First-principles data

Q: What does LAK on r2SCAN geometries give for an O atom (bonded to 1 In and 3 Zn; 3.64 Å from the defect) at interstitial H (charge -1; as a hydroxyl; nearest metals In at 2.6 Å, Zn at 2.7 Å, In at 2.7 Å, Zn at 2.9 Å and Zn at 2.9 Å) in a-In-Zn-O (cation ratio In:Zn = 1:3) (remark: such values missed their lab check; a learned potential made the glass; it may ionize in a larger cell; metals trap two of the electrons, and in HSE06 such forms are almost never as stable as charge +1; includes a lasting rearrangement of the glass)?
A: The nuclear quadrupole coupling constant C_Q of ¹⁷O is -2.20 MHz.

Task: estimate the LDA on r2SCAN+rVV10 geometries result for a ferroelectric o-phase (Pca21) Hf0.5Zr0.5O2 (001) layer between two grounded Mo (110) contacts (8 cation planes thick, ordered alloy, bcc Mo strained to fit the film, abrupt single-domain model, polarization counted from cubic fluorite, with Mo in place of all the outermost cations and 1 O added for each outermost cation at its top interface, polarized toward the top interface) (remark: not checked against measurements).
Answer: out-of-plane internal field E_int in the film (positive if parallel to the polarization) 3.5 MV/cm

Task: estimate the DFT-r2SCAN result for an excess Ni atom in non-crystalline Si4O5N2 (charge state +2, averaged over the lowest-energy site in each cell) (remark: this method missed its lab check; a learned potential made the glass).
Answer: nearest-neighbor distance of Ni 1.85 angstrom

Q: What does DFT-HSE06 give for O_i near the SiO2/Si0.75Ge0.25(001) interface, Si0.75Ge0.25 coherently strained to Si (3.7 Å into the amorphous SiO2 from interface 2, bonded to 1 O + 1 Si at charge 0, bonded to 2 Si at charge -2, Fermi level at the VBM of Si0.75Ge0.25, against O2 molecules) (remark: one site in one model; not checked against measurements)?
A: The E_f (q = 0) is 1.53 eV.

Q: What does optB88-vdW//rev-vdW-DF2 give for the elementary step Ru(C2H5)Cp(CO)2* → Ru(CH3CH)Cp(CO)2* + H* on the Ru(10-15) surface precovered with 4.1 C2H5 species per nm² (surface cell area 1.69 nm²) (remark: the same calculation in rev-vdW-DF2 missed its lab check on clean surfaces' barriers)?
A: The barrier height from the adsorbed reactant to the transition state is 0.09 eV.

Task: estimate the DFT-r2SCAN result for As1 B1 in #216 (constant hydrostatic P = −2 GPa, (111)[11-2] shear, other σij relaxed, stress and strain referenced to the state under P alone).
Answer: volume strain εV under 42% applied shear strain -1.5 % and volume strain εV under 45.5% applied shear strain -1.5 %

Task: estimate the DFT-r2SCAN result for substitutional Sc on the Al site at a mixed-type threading dislocation with b = a + c in Al1 N1 in #186 (b = 1/3⟨11-23⟩, line direction [0001], slip plane (1-100), lowest-energy core found, one defect every 10.0 Å along the line) (remark: not checked against measurements).
Answer: Fermi level above the bulk VBM at which the defect at the core changes between charge states 0 and -1 3.18 eV and Fermi level above the bulk VBM at which the defect at the core changes between charge states -1 and -2 3.38 eV

Task: estimate the optB86b-vdW on r2SCAN geometries result for a Mg interstitial in N1 W1 in #221 (remark: not checked against measurements).
Answer: dissolution energy of Mg, referenced to bulk Mg -1.23 eV